We ran ωB97M-V//ωB97X-D3(BJ) on the reactant complex of the gas-phase protolysis ScCl3 + CH3OH → Sc(CH3O)Cl2 + HCl (singlet) (remark: not checked against measurements) and found that its H − H(separated reactants) at 298 K is -137.5 kJ mol⁻¹.
When an intermediate of the gas-phase ligand exchange Sc(MeCp)3 + AlH3 → ScH(MeCp)2 + AlH2(MeCp) (singlet, with both the old and the new bonds) is calculated with PBE0-D3(BJ)//ωB97X-D3(BJ) (remark: not checked against measurements), the H − H(separated reactants) at 298 K is -143.5 kJ mol⁻¹.
We ran PBE0-D3(BJ)//ωB97X-D3(BJ) on the product complex of the gas-phase ligand exchange SnCl2 + Si2H6 → SnHCl + SiH3SiH2Cl (singlet) (remark: not checked against measurements) and found that its H − H(separated reactants) at 298 K is 24.9 kJ mol⁻¹.
We ran PBE0-D3(BJ)//ωB97X-D3(BJ) (ωB97X-V for some structures) on an intermediate in the oxidative addition reaction Ru(C6H6) + H2 → RuH2(C6H6) in the gas phase (triplet, with both the old and the new bonds) (remark: not checked against measurements) and found that its H − H(separated reactants) at 298 K is -83.7 kJ mol⁻¹.
When the product complex of the gas-phase ligand exchange Rh(C2H4)2(acac) + BH3 → RhH(C2H4)2 + BH2OC(CH3)(CHC(CH3)(O)) (singlet; acac: acetylacetonate) is calculated with PBE0-D3(BJ)//ωB97X-D3(BJ) (remark: not checked against measurements), the H − H(separated reactants) at 298 K is -134.3 kJ mol⁻¹.
We ran ωB97M-V//ωB97X-D3(BJ) on the pre-reaction complex of the gas-phase oxidative addition CuI + SiH2Cl2 → Cu(SiH2Cl)ClI (singlet) (remark: not checked against measurements) and found that its H − H(separated reactants) at 298 K is -71.8 kJ mol⁻¹.
We ran ωB97M-V//ωB97X-D3(BJ) on the product complex of the gas-phase protolysis Pt(MeCp)(CH3)3 + CH3OH → Pt(CH3O)(CH3)3 + MeCpH (singlet; MeCpH: 1-methylcyclopentadiene) (remark: not checked against measurements) and found that its H − H(separated reactants) at 298 K is 69.4 kJ mol⁻¹.
When the pre-reactive complex in the gas-phase reaction of C6H5NH2 with SiF(OSiH3)3 to give HF and Si(OSiH3)3(NHC6H5) (singlet; second reactant: a molecular model of a fluoride; surface modeled: silica) is calculated with PW6B95-D3(BJ)//ωB97X-D3(BJ) (remark: not checked against measurements), the H − H(separated reactants) at 298 K is -34.8 kJ mol⁻¹.
When the pre-reactive complex for gas-phase ligand exchange between MoO2Cl2 and Al(C2H5)3 to form MoO2(C2H5)Cl and Al(C2H5)2Cl (singlet) is calculated with ωB97M-V//ωB97X-D3(BJ) (remark: not checked against measurements), the H − H(separated reactants) at 298 K is -48.9 kJ mol⁻¹.
When the reactant complex of the gas-phase ligand exchange NbH3Cp2 + Al(CH3)3 → NbH2(CH3)Cp2 + AlH(CH3)2 (singlet) is calculated with PW6B95-D3(BJ)//ωB97X-D3(BJ) (remark: not checked against measurements), the H − H(separated reactants) at 298 K is -74.8 kJ mol⁻¹.
We ran PBE0-D3(BJ)//ωB97X-D3(BJ) on the reactant complex of the gas-phase ligand exchange MoO2Cl2 + Al(N(CH3)2)3 → MoO2(N(CH3)2)Cl + Al(N(CH3)2)2Cl (singlet) (remark: not checked against measurements) and found that its H − H(separated reactants) at 298 K is -134.5 kJ mol⁻¹.
We ran PBE0-D3(BJ)//ωB97X-D3(BJ) on an intermediate of the gas-phase ligand exchange SnCl2 + AlH3 → SnHCl + AlH2Cl (singlet, with both the old and the new bonds) (remark: not checked against measurements) and found that its H − H(separated reactants) at 298 K is -138.6 kJ mol⁻¹.
When the reactant complex of the gas-phase protolysis Cu(Me-amd) + N2H4 → Cu(NH2NH) + HMe-amd (singlet; HMe-amd: N,N'-dimethylacetamidine, Me-amd: N,N'-dimethylacetamidinate) is calculated with ωB97M-V//ωB97X-D3(BJ) (remark: not checked against measurements), the H − H(separated reactants) at 298 K is -128.7 kJ mol⁻¹.
When the product complex that precedes separation into CH3OH and Si(OSiH3)3(SCH2CH3) in the vapor-phase CH3CH2SH + Si(OCH3)(OSiH3)3 reaction (singlet; second reactant: a molecular model of a methoxy group; surface modeled: silica) is calculated with PBE0-D3(BJ)//ωB97X-D3(BJ) (remark: not checked against measurements), the H − H(separated reactants) at 298 K is 19.6 kJ mol⁻¹.
When the reactant complex of the gas-phase oxidative addition Ru(cymene) + H2O → RuH(cymene)(OH) (triplet; cymene: p-cymene) is calculated with ωB97M-V//ωB97X-D3(BJ) (ωB97X-V for some structures) (remark: not checked against measurements), the H − H(separated reactants) at 298 K is -48.3 kJ mol⁻¹.
When the reactant complex of the gas-phase ligand exchange Al(CH3CH(CH3)O)(CH3)2 + Zn(C2H5)2 → Al(CH3CH(CH3)O)(C2H5)(CH3) + Zn(C2H5)(CH3) (singlet) is calculated with PBE0-D3(BJ)//ωB97X-D3(BJ) (remark: not checked against measurements), the H − H(separated reactants) at 298 K is -88.4 kJ mol⁻¹.
We ran r2SCAN-D4//ωB97X-D3(BJ) on an intermediate of the gas-phase ligand exchange HfF4 + AlCl3 → HfClF3 + AlCl2F (singlet, with both the old and the new bonds) (remark: not checked against measurements) and found that its H − H(separated reactants) at 298 K is -133.2 kJ mol⁻¹.
We ran PW6B95-D3(BJ)//ωB97X-D3(BJ) on the product adduct in the gas-phase ligand-exchange reaction of MoCl5 with AlH(CH3)2 to give MoHCl4 and Al(CH3)2Cl (doublet) (remark: not checked against measurements) and found that its H − H(separated reactants) at 298 K is -196.1 kJ mol⁻¹.
We ran ωB97M-V//ωB97X-D3(BJ) on the reactant complex of the gas-phase oxidative addition Rh(acac) + HI → RhH(acac)I (triplet; acac: acetylacetonate) (remark: not checked against measurements; a ground state's spin is unsure) and found that its H − H(separated reactants) at 298 K is -69.5 kJ mol⁻¹.
We ran r2SCAN-D4//ωB97X-D3(BJ) on the reactant complex of the gas-phase ligand exchange NiCp2 + Al(CH3)3 → Ni(CH3)Cp + Al(CH3)2Cp (triplet) (remark: not checked against measurements) and found that its H − H(separated reactants) at 298 K is -15.9 kJ mol⁻¹.
We ran PW6B95-D3(BJ)//ωB97X-D3(BJ) on the reactant complex of the gas-phase ligand exchange SiH2Cl2 + Al(C2H5)3 → SiHCl2CH2CH3 + AlH(C2H5)2 (singlet) (remark: not checked against measurements) and found that its H − H(separated reactants) at 298 K is -28.9 kJ mol⁻¹.
When a reaction intermediate of Hf(CH3O)4 + Al(CH3)3 → Hf(CH3O)3(CH3) + Al(CH3O)(CH3)2 (ligand exchange, gas phase) (singlet, with both the old and the new bonds) is calculated with PBE0-D3(BJ)//ωB97X-D3(BJ) (remark: not checked against measurements), the H − H(separated reactants) at 298 K is -116.3 kJ mol⁻¹.
When the product complex of the gas-phase protolysis RhCp(CO)2 + CH3OH → Rh(CH3O)(CO)2 + CpH (singlet) is calculated with r2SCAN-D4//ωB97X-D3(BJ) (remark: not checked against measurements), the H − H(separated reactants) at 298 K is 58.2 kJ mol⁻¹.
We ran PW6B95-D3(BJ)//ωB97X-D3(BJ) on the reactant complex of the gas-phase oxidative addition Ru(tmm)(CO)2 + NH3 → RuH(NH2)(tmm)(CO)2 (singlet; tmm: trimethylenemethane) (remark: not checked against measurements) and found that its H − H(separated reactants) at 298 K is -110.1 kJ mol⁻¹.